Within PBEsol on HSE06 geometries, Au on Ge's site in diamond-cubic Ge (Fd-3m) (at the measured lattice, charge 0, spin 1/2, about Cs symmetry, nucleus: Ge with 4 Ge at 2.45 Å, 4.0 Å from the atom with the most spin, mean of 2 alike) (remark: sensitive to the k-mesh; rough, as it's sensitive to the k-mesh; the isotropic part lacks core polarization) is found to have an isotropic ⁷³Ge hyperfine constant of -6.45 MHz and a uniaxial part (A∥ − A_iso)/2 of the Ge-73 hyperfine tensor of -1.91 MHz.